First-principles data

Q: What does r2SCAN give for Sc2InSn2 (space group P4/mbm)?
A: The interband ε2 (0.5 eV) is 48, the interband ε2 (0.75 eV) is 43, the interband ε2 (1 eV) is 32, the interband ε2 (1.25 eV) is 29, the interband ε2 (1.5 eV) is 29 and the interband ε2 (2 eV) is 25.

Q: What does r2SCAN give for LaYIr4 (space group F-43m)?
A: The permittivity at 633 nm (ε1) is -15 and the permittivity at 633 nm (ε2) is 35.

Q: What does r²SCAN+rVV10 shifted to the HSE06 gap give for BaGeTe3 (space group C2/m)?
A: The refractive index at 589 nm (at 36° from a) is 3.21, the refractive index at 589 nm (at 38° from c) is 3.44 and the refractive index at 589 nm (along b) is 3.51.

Task: estimate the r2SCAN result for Pt3Al2 (space group P-3m1).
Answer: colour CIELAB (L*) 82, colour CIELAB (a*) -1, colour CIELAB (b*) 6 and colour CIELAB (C*) 6